First-principles data

r2SCAN with HSE06 band edges run on HfO2 (space group Pca21), Nb on Hf's site (remark: less sure for a partly filled d or f shell; an unsure finite-size correction; the carriers may be the host's own; a charge may not be stable; the host's gap may be too narrow; this method missed its lab check) finished: transition level above valence band (-4/-5) = 5.59 eV, transition level below conduction band (-4/-5) = 0.49 eV
DD-RSH-CAM run on 4H-SiC (space group P63mc), point defect La_{Si}, 2a site, CN = 4 (C), d_avg = 1.88 Å (remark: less sure for a partly filled d or f shell; this method missed its lab check) finished: transition level above valence band (+2/+1) = 0.32 eV, transition level below conduction band (+2/+1) = 3.02 eV, transition level above valence band (+1/0) = 0.74 eV, transition level below conduction band (+1/0) = 2.59 eV, transition level above valence band (0/-1) = 1.23 eV, transition level below conduction band (0/-1) = 2.11 eV